DFT results

At the DFT-PBEsol level, ZrGeSi4N8 [Pm] shows a volume of 12 Å³ per atom.
At the DFT-PBEsol level, a neutral Sn vacancy in PtSn4 [C2/c] (30-atom cell) shows a density of states within about 0.4 eV of the Fermi level of 0.390 states/eV per atom.